First-principles data

crystal	space group	system	theory	remark	result
CaPdSnGe	R3m	on the lattice of CaPdGaGe	revTPSS	-	D(E) averaged from about 0.2 eV below to about 0.2 eV above E_F 0.420 states/eV per atom; ⟨v_F⟩ 5.605 10⁵ m/s
Pt₂Ta₃ZrGe₄	Cm	[001] axis strained uniaxially by -0.5%	HSE06	-	D(E) averaged from about 0.2 eV below to about 0.2 eV above E_F 0.287 states/eV per atom; energy relative to the unstrained structure 0.173 meV per atom; tension-positive uniaxial stress -0.672 GPa
Zn₆PdTi	C2/m	-	MS-B86bl	-	D(E) averaged from about 0.2 eV below to about 0.2 eV above E_F 0.527 states/eV per atom
GaHg₃Sr	I4mm	-	r2SCAN	-	D(E) averaged from about 0.2 eV below to about 0.2 eV above E_F 0.425 states/eV per atom
Cr5AlSi4	P4/mmm	-	PBEsol+SOC	-	D(E) averaged from about 0.2 eV below to about 0.2 eV above E_F 0.947 states/eV per atom; max. atomic spin moment m_s 1.959 μ_B; highest atom-resolved orbital moment m_L in absolute value 0.009 μ_B
Al₃Rh₅	Cmmm	-	r2SCAN+SOC	-	D(E) averaged from about 0.2 eV below to about 0.2 eV above E_F 0.537 states/eV per atom
FeMn₅	Cm	under biaxial strain of +0.8% in the (100) plane	r2SCAN	-	D(E) averaged from about 0.2 eV below to about 0.2 eV above E_F 1.185 states/eV per atom; energy relative to the unstrained structure 2.250 meV per atom; mean in-plane stress σ_∥ (positive = tensile) 4.188 GPa
SrNbF6	Fm-3m	-	SOGGA	doubtful: the average over energy may be far from the value at the Fermi level itself, and can even change the other way	D(E) averaged from about 0.2 eV below to about 0.2 eV above E_F 1.738 states/eV per atom